First-principles data

Compound & Space group & System & Method & Remark & Result \\
\hline
orthorhombic TaRuB & Pmma & r2SCAN-relaxed structure, b < c < a & r2SCAN meta-GGA & - & average Fermi velocity 3.70 ×10⁵ m/s \\
cubic Al$_3$Sc & Pm-3m & La diffusion by exchange with a vacancy, substituting for Al, as a complex with a vacant Al site & r2SCAN meta-GGA & not checked against measurements & solute–vacancy binding energy (positive = attractive) 1.57 eV \\